First-principles data

## gas-phase abstraction Ni(Me-amd)2 + H → Ni(CH3NC(CH2)NCH3)(Me-amd) + H2, Me-amd: N,N'-dimethylacetamidinate
PW6B95-D3(BJ)//ωB97X-D3(BJ) results
remark: the same calculation in ωB97M-V missed its lab check on activation energies
activation enthalpy at 298 K relative to the separated reactants on the doublet surface: 21.1 kJ mol⁻¹

## gas-phase ligand-exchange reaction HfH2(CH3O)2 + AlH3 → HfH3(CH3O) + AlH2(CH3O)
PBE0-D3(BJ)//ωB97X-D3(BJ) results
remark: not checked against measurements; the saddle lies below the separated products
ΔH‡(298 K) relative to separated reactants on the singlet surface: -68.8 kJ mol⁻¹

## the gas-phase protolysis Ti(CH3CH(CH3)O)4 + HI → Ti(CH3CH(CH3)O)3I + CH3CH(CH3)OH
PBE0-D3(BJ)//ωB97X-D3(BJ) results
remark: the same calculation in ωB97M-V missed its lab check on activation energies; the saddle lies below the separated products
ΔH‡(298 K) relative to separated reactants on the singlet surface: -38.5 kJ mol⁻¹

## the gas-phase reaction Hf(MeCp)2(CH3)2 + cyclo[NHSiH2NHSiH2] → Hf(NHSiH2NHSiH2CH3)(MeCp)2(CH3), second reactant: a molecular model of a silazane ring of two Si; surface modeled: silicon nitride
PBE0-D3(BJ)//ωB97X-D3(BJ) results
remark: not checked against measurements; a structure keeps a stray imaginary mode
ΔH‡(298 K) relative to separated reactants on the singlet surface: 42.1 kJ mol⁻¹

## the gas-phase protolysis Sc(Me-amd)3 + H2O2 → Sc(Me-amd)2(OOH) + HMe-amd, HMe-amd: N,N'-dimethylacetamidine, Me-amd: N,N'-dimethylacetamidinate
ωB97M-V//ωB97X-D3(BJ) results
remark: this method missed its lab check on activation energies; the saddle lies below the separated products
ΔH‡(298 K) relative to separated reactants on the singlet surface: -58.2 kJ mol⁻¹

## gas-phase reaction Ta(CH3)3(OH)Cl + H2O → Ta(CH3)3(OH)2 + HCl
ωB97M-V//ωB97X-D3(BJ) results
remark: this method missed its lab check on activation energies
ΔH‡(298 K) relative to separated reactants on the singlet surface: 28.4 kJ mol⁻¹

## gas-phase addition MoO2Br2 + SiH3N(CH3)2 → MoO(N(CH3)2)(SiH3O)Br2
ωB97M-V//ωB97X-D3(BJ) results
remark: not checked against measurements
ΔH‡(298 K) relative to separated reactants on the singlet surface: 15.8 kJ mol⁻¹

## the gas-phase silylation Zr(N(CH3)2)4 + Si2H6 → Zr(N(CH3)2)3(SiH3) + SiH3N(CH3)2
PBE0-D3(BJ)//ωB97X-D3(BJ) results
remark: not checked against measurements
ΔH‡(298 K) relative to separated reactants on the singlet surface: 36.0 kJ mol⁻¹

## gas-phase reaction HfCp2Cl2 + cyclo[NHSiH2NHSiH2] → Hf(NHSiH2NHSiH2(cyclo[CHCHCHCHCH]))CpCl2, second reactant: a molecular model of a silazane ring of two Si; surface modeled: silicon nitride
r2SCAN-D4//ωB97X-D3(BJ) results
remark: not checked against measurements; another of the model's groups binds in the highest saddle, which may lie too low; a structure keeps a stray imaginary mode; part of the path wasn't followed, so the barrier may be higher
ΔH‡(298 K) relative to separated reactants on the singlet surface: 66.2 kJ mol⁻¹

## gas-phase reaction between B(CH3)3 and CH3 yielding B(CH2)(CH3)2 and CH4 by abstraction
PW6B95-D3(BJ)//ωB97X-D3(BJ) results
remark: the same calculation in ωB97M-V missed its lab check on activation energies
activation enthalpy at 298 K relative to the separated reactants on the doublet surface: 28.0 kJ mol⁻¹

## gas-phase ligand exchange Cu(dmap)2 + Zn(C2H5)2 → Cu(C2H5)(dmap) + Zn(C2H5)(dmap), dmap: 1-dimethylamino-2-propoxide
ωB97M-V//ωB97X-D3(BJ) results
remark: not checked against measurements; the saddle lies below the separated products
activation enthalpy at 298 K relative to the separated reactants on the doublet surface: -22.0 kJ mol⁻¹

## the gas-phase protolysis ReF6 + (CH3)3CNH2 → Re((CH3)3CNH)F5 + HF
PW6B95-D3(BJ)//ωB97X-D3(BJ) results
remark: the same calculation in ωB97M-V missed its lab check on activation energies; strong spin-orbit coupling is left out
activation enthalpy at 298 K relative to the separated reactants on the doublet surface: 42.8 kJ mol⁻¹